DFT results

Within r²SCAN, SrMg2Ag4 (I4/mmm) is found to have an atomic volume of 21.3 A^3/atom.
A neutral scandium vacancy (VSc) in YScAsSe (R3m) (28-atom cell, from the pure elements) was studied in GGA-PBEsol, where its E_f equals 3.21 eV.
Bi substituting for Ge in Zn2GeSiN4 (I-4) (1 in 4) was studied in HSE (remark: doubtful: it includes the strain energy of another functional's geometry), where its substitution energy equals 4.95 eV.
Within GGA-PBEsol, a neutral oxygen vacancy (VO) (3-fold site) in NaBiHf2O6 (C2/m) (30-atom cell, from the pure elements) is found to have an E_f of 4.53 eV.
Within r2SCAN+SOC, Li substituting for Pd (site 2 of 4) in MgHf2Pd9 (P4/mmm) (1 in 18) is found to have a density of states within about 0.4 eV of the Fermi energy of 0.337 states/eV per atom.
The neutral lithium interstitial (Li_i) in Na5H4F (R-3m) (40-atom cell) was studied in r²SCAN, where its calculated widest band gap in the vicinity of the Fermi level equals 4.185 eV and its calculated E_gap (HOMO-LUMO) equals 0.000 eV.
The (11-20) surface of Ti4Ru (R-3m) (4.4 Å film) was studied in GGA-PBEsol, where its density of states within about 0.2 eV of the Fermi energy equals 1.663 states/eV per atom.
In experiments on Fe (Im-3m), the mean surface energy is 2.1 J/m² (generally measured just below the melting point). Within MEAM (force field), the Fe (001) surface (Fm-3m) (3.4 Å film) is found to have a surface energy of 2.30 J/m².
A sheet of HfSnS4 (C2/c) (1 layer) was studied in PET-OMAD-S+D3(BJ) (machine-learned potential), where its cleavage energy Ecl equals 0.54 J/m².
the ordered Sn0.2Ge0.8S0.6Te0.4 (11-20) surface (R3m) (4.0 Å film) was studied in r²SCAN, where its EA equals 3.85 eV.
An antimony dopant on a phosphorus site (SbP) in YRu4P12 (Im-3) (1 in 24) was studied in r²SCAN (remark: doubtful: the average over energy may be far from the value at the Fermi level itself, and can even change the other way), where its density of states within about 0.4 eV of the Fermi energy equals 0.164 states/eV per atom.
Within HISS, a two-dimensional (2D) nanosheet of RhSbS3 (P21/m) (3 layers) is found to have a calculated minimum direct band gap of 1.489 eV.